| Compound | System | Theory | Remark | Result |
|---|---|---|---|---|
| bare Mo(110) | reaction ZnEt2 → C4H9Zn* + H* (by C-H scission; ZnEt2 = diethylzinc) at a full inhibitor layer of (dimethylamino)trimethylsilane (bound by SiMe3(NMe2) → SiC5H14N* + ½ H2; 2.0 per nm²), 1.54 nm² cell, gas at 10 Pa | transition-state theory on optB88-vdW//r2SCAN+rVV10 | not checked against measurements; an unconfirmed saddle; other bonds change too; the inhibitors move aside, over an unknown barrier; with estimated vibrations | lg(r_net / s⁻¹) per site, competing pathways excluded, T = 150 °C 4.3; lg(r_net / s⁻¹) per site, competing pathways excluded, T = 250 °C 4.1; lg(r_net / s⁻¹) per site, competing pathways excluded, T = 350 °C 3.8 |
| splitting of Si(CH3)3–OH (a cluster mimicking low-k organosilica) at the Si–O bond by HF2⁻ under aqueous conditions | 3 further explicit waters, etchant at 1 mol/L, direct path with no adduct | ωB97M-V/C-PCM//B3LYP-D4 | this method missed its lab check | G_rel of the reactant complex (RC) at 25 °C, with the infinitely separated reactants set to zero 22.7 kJ mol⁻¹; Gibbs free energy of the transition state (Si–F formation, Si–O cleavage and H transfer) relative to the separated reactants at 25 °C 94.8 kJ mol⁻¹; free energy of the product complex with respect to the isolated reactants at 25 °C 28.9 kJ mol⁻¹ |
| Ga dangling bond (backed by three N) with added F near the interface of SiO2 on the polar faces of Al0.25Ga0.75N | 0.5 Å into the Al0.25Ga0.75N from interface 1, the metal face, (0001), of Al0.25Ga0.75N against SiO2 | HSE06 hybrid DFT | one site in one model; the passivant doesn't stay bonded at the defect; the defect moves or rebonds away from this site | net spin polarization N↑ − N↓ in charge state 0 0.00 Bohr magnetons; shortest bond length of the F atom, to Al, charge state 0 1.67 Å; IAO charge of the F atom, charge state 0 -0.57 e |
| otherwise H-covered GaN(0001) surface at −3.0% biaxial in-plane strain | reaction CH3* + H* → CH4(g) (recombinative desorption) at two neighbouring top atoms (Ga-CH3 and Ga-H), H on three top atoms in four, 0.99 nm² cell | r2SCAN+rVV10 | - | zero-point energy difference between transition state and initial state -0.08 eV; ZPE(separated products) − ZPE(initial state) 0.01 eV |
| C + O system (two neutral atoms in free space) | lowest electronic state found, spin-unrestricted | scalar-relativistic CCSD(T) | unlike r2SCAN's | difference between the numbers of majority- and minority-spin electrons at 0.05 Å 0.00; difference between the numbers of majority- and minority-spin electrons at 0.25 Å 0.00; difference between the numbers of majority- and minority-spin electrons at 0.3 Å 0.00 |
| SiO2 (amorphous, F coverage 4.1 nm⁻²) | etch step (*O)SiF3 + ClF3(g) → *OClF2 + SiF4(g) (ClF3 breaking the last Si-O back bond; once the site has reacted with 1 HF), at the Si that starts bonded to F at 1.56, F at 1.57, F at 1.57 and O at 1.61 Å, whose 1.61 Å bond breaks, 1.45 nm² cell | r2SCAN+rVV10 | this method missed its lab check on barriers; a lower path may exist; one patch of a glass that a learned potential made; one site of one small amorphous model; the surface is metastable, as it has a lower form | ΔE‡ relative to the adsorbed reactants 0.43 eV; relative TS energy (separated reactants = 0) 0.13 eV; overall energy barrier (largest increase from any state to a subsequent one, including desorption) 0.43 eV |
| the aqueous cleavage of the Si-Cl bond of SiCl(OH)2-Cl by HF | 3 further explicit waters, etchant at 1 mol/L, associative path | PBE0-D3(BJ)/SMD//B3LYP-D4 | this method missed its lab check | G_rel of the reactant complex (RC) at 25 °C, with the infinitely separated reactants set to zero 11.2 kJ mol⁻¹; Gibbs energy change at 25 °C on going from the separated reactants to transition state 1 (Si-F formation accompanied by 2 H transfers) 47.0 kJ mol⁻¹; free energy of the adduct intermediate relative to the isolated reactants at 25 °C -1.2 kJ mol⁻¹; ΔG‡(TS2) with respect to the separated reactants for Si–Cl bond scission at 25 °C 1.6 kJ mol⁻¹; free energy of the product complex with respect to the isolated reactants at 25 °C -37.4 kJ mol⁻¹ |
| reaction Ru(dmbd)* + O* → Ru* + CH3C(CH2)C(CH2)(CH3)O* on Ru(10-11) | dmbd: 2,3-dimethylbutadiene | rev-vdW-DF2 | this method missed its lab check; the saddle is only one stage's, and another may be higher; DFT didn't follow the whole path | ΔE‡ from the separately adsorbed reactants 2.62 eV |